hybrid DFT (HSE06) predicts that Cs2GeTe2 (Ibam) has a calculated direct gap E_g,dir of 1.903 eV.